At the PBE0-D3(BJ)//ωB97X-D3(BJ) level, the gas-phase reaction ZrF4 + HI → ZrF3I + HF (remark: the same calculation in ωB97M-V missed its lab check on transition metals' reaction enthalpies) shows a heat of reaction ΔH at 298 K of 32.9 kJ/mol. At the PBE0-D3(BJ) level, the gas-phase reaction Se(OMe)2 → SeH(OMe) + HCHO (remark: not checked against measurements) shows a heat of reaction at 298 K (ΔH, negative if exothermic) of 48.8 kJ/mol and a reaction entropy at 298 K and 1 bar of 163 J/(mol K).